MACE-MPA-0 (machine-learned potential) gives NiBi4 [P4/nbm, no. 125] a bulk modulus K of 45 GPa.
GFN1-xTB (tight binding) gives Ga3PAs2 [P3m1, no. 156] a bulk modulus K of 61 GPa.